1. Sr2PdGa2 in C2/m: r2SCAN unscreened plasma energy of free electrons 3.25 eV, least unscreened plasma energy over polarisations 1.83 eV, lowest plasmon 11.43 eV, plasmonic quality −ε1/ε2 at 633 nm 0.58, sunlight absorbed by an opaque piece 38 %, daylight through a 10 nm film 38 %
2. Ca-Mg-Pt compound CaMg₄Pt₂ in P4₂/mnm: r2SCAN unscreened plasma energy of free electrons 5.08 eV, least unscreened plasma energy over polarisations 4.83 eV, lowest plasmon 7.92 eV, plasmonic quality −ε1/ε2 at 633 nm 0.78, sunlight absorbed by an opaque piece 31 %, daylight through a 10 nm film 31 %
3. PdTeSe₂ in P2/c: r2SCAN unscreened plasma energy of free electrons 4.60 eV, least unscreened plasma energy over polarisations 3.50 eV, lowest plasmon 5.50 eV, plasmonic quality −ε1/ε2 at 633 nm 0.57, sunlight absorbed by an opaque piece 34 %, daylight through a 10 nm film 27 %
4. LaCo2B2N in I4/mmm: r2SCAN unscreened plasma energy of free electrons 2.81 eV, least unscreened plasma energy over polarisations 2.59 eV, lowest plasmon 9.48 eV, sunlight absorbed by an opaque piece 46 %, daylight through a 10 nm film 23 %, width of hyperbolic range 0.00 eV
5. Sc₂TeS in P6₃/mmc: r2SCAN unscreened plasma energy of free electrons 2.16 eV, least unscreened plasma energy over polarisations 1.50 eV, lowest plasmon 18.51 eV, sunlight absorbed by an opaque piece 49 %, daylight through a 10 nm film 39 %, width of hyperbolic range 0.00 eV
6. Zr-Hg-In compound ZrHg₂In in P4/mmm: r2SCAN unscreened plasma energy of free electrons 4.60 eV, least unscreened plasma energy over polarisations 4.33 eV, lowest plasmon 11.97 eV, sunlight absorbed by an opaque piece 42 %, daylight through a 10 nm film 14 %, width of hyperbolic range 0.00 eV
7. Pd-Cu-Au-Al compound PdCuAuAl in F4̄3m: r2SCAN unscreened plasma energy of free electrons 8.66 eV, lowest plasmon 15.17 eV, plasmonic quality −ε1/ε2 at 633 nm 2.9, sunlight absorbed by an opaque piece 21 %, daylight through a 10 nm film 53 %, mean interband ε2 from 800 to 2500 nm 2.6
8. Sc-Co-Pt-Sn compound ScCoPtSn in F4̄3m: r2SCAN unscreened plasma energy of free electrons 3.10 eV, lowest plasmon 13.82 eV, sunlight absorbed by an opaque piece 50 %, daylight through a 10 nm film 18 %, mean interband ε2 from 800 to 2500 nm 7.7
9. strontium yttrium telluride (Sr₃YTe₄) in Cmmm: r2SCAN+rVV10 unscreened plasma energy of free electrons 2.92 eV, least unscreened plasma energy over polarisations 2.79 eV, lowest plasmon 1.24 eV, width of clear window above plasmon 1.71 eV, sunlight absorbed by an opaque piece 75 %, daylight through a 10 nm film 89 %
10. Ni5Si3 in Cmmm: r2SCAN unscreened plasma energy of free electrons 5.38 eV, least unscreened plasma energy over polarisations 4.68 eV, lowest plasmon 20.37 eV, sunlight absorbed by an opaque piece 44 %, daylight through a 10 nm film 28 %, width of hyperbolic range 0.00 eV
11. Y-Co-Sn compound YCoSn₂ in Immm: r2SCAN unscreened plasma energy of free electrons 2.57 eV, least unscreened plasma energy over polarisations 1.42 eV, lowest plasmon 14.88 eV, sunlight absorbed by an opaque piece 49 %, daylight through a 10 nm film 25 %, width of hyperbolic range 0.00 eV
12. lanthanum copper germanide (LaCu₄Ge₂) in Cmmm: r2SCAN unscreened plasma energy of free electrons 5.67 eV, least unscreened plasma energy over polarisations 5.17 eV, lowest plasmon 14.45 eV, plasmonic quality −ε1/ε2 at 633 nm 0.15, sunlight absorbed by an opaque piece 39 %, daylight through a 10 nm film 31 %